Calculated properties

compound; symmetry; case; theory; remark; result
rhombohedral BaTiO3; R3m; B on Ti's site; DD-RSH-CAM; this charge state isn't settled; "distance between B and its nearest neighbor O in the +3 charge state 1.41 Å; displacement of B from the lattice site in charge state +3 0.85 Å; distance between B and its nearest neighbor O in the +2 charge state 1.41 Å; displacement of B from the lattice site in charge state +2 0.78 Å; distance between B and its nearest neighbor O in the -1 charge state 1.38 Å; displacement of B from the lattice site in charge state -1 1.04 Å"
HfZrO4; P-1; B on Hf's site, an ordered alloy; DD-RSH-CAM; -; "distance between B and its nearest neighbor O in the +3 charge state 1.38 Å; displacement of B from the lattice site in charge state +3 1.29 Å; distance between B and its nearest neighbor O in the 0 charge state 1.35 Å; displacement of B from the lattice site in charge state 0 1.32 Å; distance between B and its nearest neighbor O in the -1 charge state 1.35 Å; displacement of B from the lattice site in charge state -1 1.30 Å"